First-principles data

According to r2SCAN+rVV10, ferroelectric orthorhombic (Pca2_1) HfO2 with 3.12% uncompensated oxygen vacancies (per O site) (single-domain (001)-oriented film, +2% biaxial strain, Hf32O62 supercell, axis 1 along the long axis, axis 3 along the polarization referenced to fluorite) (remark: not checked against measurements) has an elastic constant C44 of 93 GPa, an elastic constant C55 of 83 GPa and an elastic constant C66 of 120 GPa.
At the r2SCAN level, polar o-ZrO2 co-doped on the cation sublattice with Ge (3.12%) and Ti (3.12%) (no applied stress, random alloy modelled by one Zr30GeTiO64 SQS, single-domain, axis convention: 1 the longest axis, 3 parallel to P on the fluorite-referenced branch) (remark: not checked against measurements) shows an elastic constant C44 of 78 GPa, an elastic constant C55 of 63 GPa and an elastic constant C66 of 102 GPa.
According to r2SCAN+rVV10, Al-doped ferroelectric orthorhombic HfO2 (Pca2_1) with 12.5% of the cations substituted, the dopants clustered on neighboring sites and charge-compensating vacancies on 3.12% of the O sites (no applied stress, Hf28Al4O62 model cell, single-domain crystal, axis convention: 1 the longest axis, 3 parallel to P on the fluorite-referenced branch) (remark: not checked against measurements) has an elastic constant C44 of 92 GPa, an elastic constant C55 of 65 GPa and an elastic constant C66 of 120 GPa.
According to r2SCAN, polar orthorhombic (Pca21) Hf0.5Zr0.5O2 with Ba on 3.12% of the cation sites and compensating vacancies on 1.56% of the O sites ((001) film at 0% biaxial strain, one quasi-random Zr16Hf15BaO63 cell, single domain, axis 1 the long one and 3 along the polarization as counted from fluorite) (remark: not checked against measurements) has an elastic constant C44 of 88 GPa, an elastic constant C55 of 81 GPa and an elastic constant C66 of 115 GPa.
At the LDA level, the polar Pca2₁ phase of ZrO2 with 3.12 cat.% Ba and compensating vacancies on 1.56% of O sites (film orientation (111), biaxial strain +3%, alloy model: one Zr31BaO63 SQS, domain state: single, tensor axes: 1 = long axis, 3 = P direction from the fluorite reference) (remark: not checked against measurements) shows an elastic constant C44 of 70 GPa, an elastic constant C55 of 50 GPa and an elastic constant C66 of 82 GPa.
According to LDA, polar orthorhombic (Pca21) HfO2 with Ba on 3.12% of the cation sites and compensating vacancies on 1.56% of the O sites ((111) film at +2% biaxial strain, one quasi-random Hf31BaO63 cell, single domain, axis 1 the long one and 3 along the polarization as counted from fluorite) (remark: not checked against measurements) has an elastic constant C44 of 86 GPa, an elastic constant C55 of 78 GPa and an elastic constant C66 of 113 GPa.
According to LDA, HfO2 (polar orthorhombic, Pca2_1) co-doped with Gd on 6.25% and Si on 3.12% of cation sites, with charge-compensating vacancies on 1.56% of the O sublattice (no applied stress, random alloy modelled by one Hf29Gd2SiO63 SQS, single-domain, axis convention: 1 the longest axis, 3 parallel to P on the fluorite-referenced branch) (remark: not checked against measurements) has an elastic constant C44 of 73 GPa, an elastic constant C55 of 73 GPa and an elastic constant C66 of 118 GPa.
According to r2SCAN, polar orthorhombic (Pca21) ZrO2 with Lu on 6.25% of the cation sites and compensating vacancies on 1.56% of the O sites ((111) film at +2% biaxial strain, one quasi-random Zr30Lu2O63 cell, single domain, axis 1 the long one and 3 along the polarization as counted from fluorite) (remark: not checked against measurements) has an elastic constant C44 of 71 GPa, an elastic constant C55 of 44 GPa and an elastic constant C66 of 85 GPa.
At the PBEsol level, the polar Pca2₁ phase of HfO2 with 6.25 cat.% Sc and compensating vacancies on 1.56% of O sites (film orientation (001), biaxial strain 0%, alloy model: one Hf30Sc2O63 SQS, domain state: single, tensor axes: 1 = long axis, 3 = P direction from the fluorite reference) (remark: not checked against measurements) shows an elastic constant C44 of 85 GPa, an elastic constant C55 of 85 GPa and an elastic constant C66 of 122 GPa.
According to r2SCAN+rVV10, the polar Pca2₁ phase of ZrO2 doped with N on 6.25% of anion sites and compensated by vacancies on 3.12% of O sites (no applied stress, Zr32O58N4 model cell, single-domain crystal, axis convention: 1 the longest axis, 3 parallel to P on the fluorite-referenced branch) (remark: not checked against measurements; the polar phase is strongly distorted; a more distorted form of the stress-free polar phase is lower) has an elastic constant C44 of 74 GPa, an elastic constant C55 of 70 GPa and an elastic constant C66 of 96 GPa.
At the LDA level, polar o-HfO2 co-doped on the cation sublattice with Al (3.12%) and V (3.12%) (no applied stress, random alloy modelled by one Hf30AlVO64 SQS, single-domain, axis convention: 1 the longest axis, 3 parallel to P on the fluorite-referenced branch) (remark: not checked against measurements) shows an elastic constant C44 of 85 GPa, an elastic constant C55 of 86 GPa and an elastic constant C66 of 126 GPa.
According to LDA, polar orthorhombic (Pca21) HfO2 with Sc on 6.25% of the cation sites, compensating vacancies on 1.56% of the O sites and uncompensated vacancies on 3.12% of the O sites (stress-free, one quasi-random Hf30Sc2O61 cell, single domain, axis 1 the long one and 3 along the polarization as counted from fluorite) (remark: not checked against measurements) has an elastic constant C44 of 87 GPa, an elastic constant C55 of 92 GPa and an elastic constant C66 of 127 GPa.
According to LDA, the polar Pca2₁ phase of Hf0.5Zr0.5O2 with 12.5 cat.% La and compensating vacancies on 3.12% of O sites (film orientation (111), biaxial strain +2%, alloy model: one Hf14Zr14La4O62 SQS, domain state: single, tensor axes: 1 = long axis, 3 = P direction from the fluorite reference) (remark: not checked against measurements; the polar phase is strongly distorted) has an elastic constant C44 of 68 GPa, an elastic constant C55 of 57 GPa and an elastic constant C66 of 70 GPa.
At the r2SCAN level, ZrO2 in space group Pca2₁ (No. 29) ((011) film, +2% biaxial strain, single domain, axis 1 = long axis, axis 3 ∥ P (fluorite reference)) (remark: not checked against measurements) shows an elastic constant C44 of 82 GPa, an elastic constant C55 of 61 GPa and an elastic constant C66 of 103 GPa.
At the PBEsol level, polar orthorhombic (Pca21) Hf0.5Zr0.5O2 with La on 6.25% of the cation sites, Ti on 3.12% of the cation sites and compensating vacancies on 1.56% of the O sites (stress-free, one quasi-random Zr15Hf14La2TiO63 cell, single domain, axis 1 the long one and 3 along the polarization as counted from fluorite) (remark: not checked against measurements) shows an elastic constant C44 of 78 GPa, an elastic constant C55 of 70 GPa and an elastic constant C66 of 104 GPa.
At the LDA level, polar orthorhombic (Pca21) Hf0.5Zr0.5O2 ((111) film at +2% biaxial strain, one quasi-random Hf16Zr16O64 cell, single domain, axis 1 the long one and 3 along the polarization as counted from fluorite) (remark: not checked against measurements) shows an elastic constant C44 of 85 GPa, an elastic constant C55 of 81 GPa and an elastic constant C66 of 122 GPa.